Computed values

harmonic transition-state theory on optB88-vdW//rev-vdW-DF2 run on the reaction Ir(Me-amd)(CO)2* → Ir(CH3NC(CH3)NCH2)(CO)2* + H* on Ir(111) precovered with 23.6 B per nm², 1.61 nm² cell, Me-amd: N,N'-dimethylacetamidinate (remark: the same calculation in rev-vdW-DF2 missed its lab check on clean surfaces' barriers; the surface itself rearranges; the layer rearranges into a higher form than its reference, and a lower one may exist; the search may have missed a lower arrangement of the layer; the barrier may be too low, as DFT didn't follow the whole path) finished: lg(k_fwd/s⁻¹) at 200 °C = 3.4, lg(k_fwd/s⁻¹) at 300 °C = 4.8, lg(k_fwd/s⁻¹) at 400 °C = 5.9, log10 k_b (s⁻¹ per site, unit coverages) at 300 °C = -13.4, log10 of the reaction probability per gas-surface collision at 300 °C = 0.0
harmonic transition-state theory on RPBE//rev-vdW-DF2 run on reaction Ru(cymene)(chd)* → Ru(cymene)* + chd* on Ru(10-15) precovered with 5.9 O per nm², 1.69 nm² cell, chd: 1,3-cyclohexadiene, cymene: p-cymene (remark: the layer rearranges into a higher form than its reference, and a lower one may exist; an adsorbate's ring lies on the surface, and has nearly left its metal; an adsorbed state may be short-lived; it may split as it lands; the barrier may be far too high, as the path may not begin at the reactant's lowest pose; the search may have missed a lower arrangement of the layer; may be too fast, as any rise to the separated fragments isn't counted; the reactant is unbound in this method, so this means little) finished: lg(k_fwd/s⁻¹) at 200 °C = 12.1, lg(k_fwd/s⁻¹) at 300 °C = 12.4, lg(k_fwd/s⁻¹) at 400 °C = 12.6
harmonic transition-state theory on r²SCAN+rVV10//rev-vdW-DF2 run on reaction Zr(CH3O)(MeCp)2(CH3)* → Zr(MeCp)2(CH3)* + CH3O* on Al-terminated D023-ZrAl3(110) (remark: the same calculation in rev-vdW-DF2 missed its lab check on barriers; the barrier may be too low, as DFT didn't follow the whole path) finished: lg(k_fwd/s⁻¹) at 200 °C = 4.1, lg(k_fwd/s⁻¹) at 300 °C = 5.5, lg(k_fwd/s⁻¹) at 400 °C = 6.6, log10 k_b (s⁻¹ per site, unit coverages) at 300 °C = 0.1, log10 of the reaction probability per gas-surface collision at 300 °C = -2.7
harmonic transition-state theory on r²SCAN+rVV10//rev-vdW-DF2 run on reaction HCl* → Cl* + H* on Si-terminated PtSi(011) (axes b < a < c) precovered with 10.1 Si per nm², slab area 1.58 × 10⁻¹⁴ cm² per cell (remark: the same calculation in rev-vdW-DF2 missed its lab check on clean surfaces' barriers) finished: lg(k_fwd/s⁻¹) at 200 °C = 11.9, lg(k_fwd/s⁻¹) at 300 °C = 12.0, lg(k_fwd/s⁻¹) at 400 °C = 12.0, log10 k_b (s⁻¹ per site, unit coverages) at 300 °C = -1.6, log10 of the reaction probability per gas-surface collision at 300 °C = -0.1
harmonic transition-state theory on r²SCAN+rVV10//rev-vdW-DF2 run on dissociation of adsorbed CH3CH2CHC into adsorbed CH3CHCHC and H on Si/Ti-terminated C54 TiSi2(131) (a < b < c setting) (remark: the same calculation in rev-vdW-DF2 missed its lab check on barriers) finished: lg(k_fwd/s⁻¹) at 200 °C = 10.1, lg(k_fwd/s⁻¹) at 300 °C = 10.7, lg(k_fwd/s⁻¹) at 400 °C = 11.1, log10 k_b (s⁻¹ per site, unit coverages) at 300 °C = 10.5
harmonic transition-state theory on rev-vdW-DF2 run on dissociation of adsorbed Al(C2H5)2Cl into adsorbed Al(C2H5)Cl and C2H5 on the Al-terminated Ni2Al3(10-11) surface (remark: this method missed its lab check on barriers) finished: lg(k_fwd/s⁻¹) at 200 °C = 9.7, lg(k_fwd/s⁻¹) at 300 °C = 10.1, lg(k_fwd/s⁻¹) at 400 °C = 10.3, log10 k_b (s⁻¹ per site, unit coverages) at 300 °C = 7.1, log10 of the reaction probability per gas-surface collision at 300 °C = 0.0
harmonic transition-state theory on RPBE//rev-vdW-DF2 run on the reaction cyclo[C(CHCH)CCCHCH]* → CHCHCCHCHCC* on Al-terminated NiAl(100) finished: lg(k_fwd/s⁻¹) at 200 °C = -8.3, lg(k_fwd/s⁻¹) at 300 °C = -4.6, lg(k_fwd/s⁻¹) at 400 °C = -1.9, log10 k_b(300 °C) in s⁻¹, backward reaction = 1.0
harmonic transition-state theory on r²SCAN+rVV10//rev-vdW-DF2 run on reaction Al(hfac)I2* → Al(hfac)I* + I* on Al/Cu-terminated η2-CuAl(001) (axes b < c < a), hfac: hexafluoroacetylacetonate (remark: the same calculation in rev-vdW-DF2 missed its lab check on barriers) finished: lg(k_fwd/s⁻¹) at 200 °C = 11.8, lg(k_fwd/s⁻¹) at 300 °C = 11.9, lg(k_fwd/s⁻¹) at 400 °C = 11.9, log10 k_b (s⁻¹ per site, unit coverages) at 300 °C = 4.7, log10 of the reaction probability per gas-surface collision at 300 °C = 0.0
harmonic transition-state theory on RPBE//rev-vdW-DF2 run on reaction AlCl3* → AlCl2* + Cl* on Al-terminated θ-CuAl2(001) precovered with 2.2 dmap per nm², 1.83 nm² cell, dmap: 1-dimethylamino-2-propoxide (remark: the surface itself rearranges; the layer rearranges into a higher form than its reference, and a lower one may exist; may be too fast, as any rise to the separated fragments isn't counted) finished: lg(k_fwd/s⁻¹) at 200 °C = 5.0, lg(k_fwd/s⁻¹) at 300 °C = 6.3, lg(k_fwd/s⁻¹) at 400 °C = 7.2
harmonic transition-state theory on rev-vdW-DF2 run on Ru(CO)5(ads) → Ru(CO)4(ads) + CO(ads) on the Al-terminated (100) surface of RuAl at a CO precoverage of 6.2 nm⁻², slab area 1.61 × 10⁻¹⁴ cm² per cell (remark: this method missed its lab check on clean surfaces' barriers; may be too fast, as any rise to the separated fragments isn't counted) finished: lg(k_fwd/s⁻¹) at 200 °C = 11.0, lg(k_fwd/s⁻¹) at 300 °C = 11.7, lg(k_fwd/s⁻¹) at 400 °C = 12.2
harmonic transition-state theory on rev-vdW-DF2 run on the reaction CHOH* → COH* + H* on Si-terminated ZrSi2(021) (axes c < a < b) (remark: this method missed its lab check on barriers) finished: lg(k_fwd/s⁻¹) at 200 °C = 4.6, lg(k_fwd/s⁻¹) at 300 °C = 6.1, lg(k_fwd/s⁻¹) at 400 °C = 7.2, log10 k_b (s⁻¹ per site, unit coverages) at 300 °C = 5.2
harmonic transition-state theory on rev-vdW-DF2 run on decomposition of adsorbed SiOC(CH3)(CHC(CH3)(O)) to adsorbed acetylacetonate and adsorbed atomic silicon on the (100) surface of rhodium, acac: acetylacetonate (remark: this method missed its lab check on barriers; the barrier may be too low, as DFT didn't follow the whole path) finished: lg(k_fwd/s⁻¹) at 200 °C = 7.6, lg(k_fwd/s⁻¹) at 300 °C = 8.5, lg(k_fwd/s⁻¹) at 400 °C = 9.2, log10 k_b (s⁻¹ per site, unit coverages) at 300 °C = 6.7
harmonic transition-state theory on r²SCAN+rVV10//rev-vdW-DF2 run on HI(ads) → H(ads) + I(ads) over Mo(110) at 1.7 nm⁻² C6H6 precoverage, slab area 1.75 × 10⁻¹⁴ cm² per cell (remark: the same calculation in rev-vdW-DF2 missed its lab check on clean surfaces' barriers) finished: lg(k_fwd/s⁻¹) at 200 °C = 12.8, lg(k_fwd/s⁻¹) at 300 °C = 12.9, lg(k_fwd/s⁻¹) at 400 °C = 12.9, log10 k_b (s⁻¹ per site, unit coverages) at 300 °C = -10.5
harmonic transition-state theory on RPBE//rev-vdW-DF2 run on Mo(NH)I3* rearrangement to Mo(HI)NI2* over Mo/N-terminated β-Mo2N(001) (remark: the program warned about an electronic state; only an estimate, as no saddle converged) finished: lg(k_fwd/s⁻¹) at 200 °C = -8.4, lg(k_fwd/s⁻¹) at 300 °C = -4.3, lg(k_fwd/s⁻¹) at 400 °C = -1.4
harmonic transition-state theory on rev-vdW-DF2 run on formation of CH2* and N* from adsorbed CH2N on (010)-oriented ScSi with Sc/Si surface termination (Miller indices for c < a < b) (remark: this method missed its lab check on barriers) finished: lg(k_fwd/s⁻¹) at 200 °C = 1.0, lg(k_fwd/s⁻¹) at 300 °C = 3.0, lg(k_fwd/s⁻¹) at 400 °C = 4.4, log10 k_b (s⁻¹ per site, unit coverages) at 300 °C = 3.9
harmonic transition-state theory on r²SCAN+rVV10//rev-vdW-DF2 run on the reaction cyclo[CCHCHCHCHCH]* → CHCHCHCHCHC* on Co(0001) (remark: the same calculation in rev-vdW-DF2 missed its lab check on barriers) finished: lg(k_fwd/s⁻¹) at 200 °C = 4.0, lg(k_fwd/s⁻¹) at 300 °C = 5.5, lg(k_fwd/s⁻¹) at 400 °C = 6.6
harmonic transition-state theory on optB88-vdW//rev-vdW-DF2 run on reaction Hf(CpH)(NH2)Cl2* → Hf(CpH)Cl2* + NH2* on Hf/N-terminated HfN(100) (remark: the same calculation in rev-vdW-DF2 missed its lab check on barriers) finished: lg(k_fwd/s⁻¹) at 200 °C = 5.0, lg(k_fwd/s⁻¹) at 300 °C = 6.4, lg(k_fwd/s⁻¹) at 400 °C = 7.4, log10 k_b (s⁻¹ per site, unit coverages) at 300 °C = 10.2
harmonic transition-state theory on rev-vdW-DF2 run on HfSi(210) surface reaction CH3F* → CH3* + F* (Si-terminated slab, cell edges b < c < a) (remark: this method missed its lab check on barriers; a structure isn't fully relaxed) finished: lg(k_fwd/s⁻¹) at 200 °C = 8.5, lg(k_fwd/s⁻¹) at 300 °C = 9.5, lg(k_fwd/s⁻¹) at 400 °C = 10.1, log10 k_b (s⁻¹ per site, unit coverages) at 300 °C = -5.8, log10 of the reaction probability per gas-surface collision at 300 °C = -0.7
harmonic transition-state theory on RPBE//rev-vdW-DF2 run on SiCl2OC(CH3)(CHC(CH3)(O))(ads) → SiClOC(CH3)(CHC(CH3)(O))(ads) + Cl(ads) on CoSi2(110) (Co/Si-terminated) finished: lg(k_fwd/s⁻¹) at 200 °C = 9.8, lg(k_fwd/s⁻¹) at 300 °C = 10.3, lg(k_fwd/s⁻¹) at 400 °C = 10.7, log10 k_b (s⁻¹ per site, unit coverages) at 300 °C = 9.3
harmonic transition-state theory on r²SCAN+rVV10//rev-vdW-DF2 run on the reaction Si3H8* → SiH3SiH2SiH2* + H* on Co/Si-terminated CoSi(100) precovered with 3.4 CO per nm², 1.17 nm² cell (remark: the same calculation in rev-vdW-DF2 missed its lab check on clean surfaces' barriers; it may split as it lands; the slab's lower magnetic state isn't used) finished: lg(k_fwd/s⁻¹) at 200 °C = 11.7, lg(k_fwd/s⁻¹) at 300 °C = 12.1, lg(k_fwd/s⁻¹) at 400 °C = 12.4
harmonic transition-state theory on optB88-vdW//rev-vdW-DF2 run on CH2N(CH2)CH2* dissociation to CH2N(CH)CH2* + H* at the (111) surface of platinum (remark: the same calculation in rev-vdW-DF2 missed its lab check on barriers) finished: lg(k_fwd/s⁻¹) at 200 °C = -3.6, lg(k_fwd/s⁻¹) at 300 °C = -0.6, lg(k_fwd/s⁻¹) at 400 °C = 1.4, log10 k_b (s⁻¹ per site, unit coverages) at 300 °C = 6.7
harmonic transition-state theory on optB88-vdW//rev-vdW-DF2 run on the reaction MoBr4* → MoBr3* + Br* on Si-terminated tetragonal MoSi2(112) precovered with 7.3 H per nm², 1.24 nm² cell (remark: the same calculation in rev-vdW-DF2 missed its lab check on clean surfaces' barriers; the surface itself rearranges; the layer rearranges into a higher form than its reference, and a lower one may exist; may be too fast, as any rise to the separated fragments isn't counted) finished: lg(k_fwd/s⁻¹) at 200 °C = 11.8, lg(k_fwd/s⁻¹) at 300 °C = 11.9, lg(k_fwd/s⁻¹) at 400 °C = 12.0, decadic logarithm of the reactive sticking coefficient at 300 °C in the absence of blocking by the layer = 0.0
harmonic transition-state theory on rev-vdW-DF2 run on reaction Ni(Me-amd)* → Ni* + Me-amd* on Si-terminated NiSi2(111) precovered with 5.2 Cl per nm², 1.15 nm² cell, Me-amd: N,N'-dimethylacetamidinate (remark: this method missed its lab check on clean surfaces' barriers) finished: lg(k_fwd/s⁻¹) at 200 °C = -3.5, lg(k_fwd/s⁻¹) at 300 °C = -0.7, lg(k_fwd/s⁻¹) at 400 °C = 1.3, log10 k_b (s⁻¹ per site, unit coverages) at 300 °C = -1.2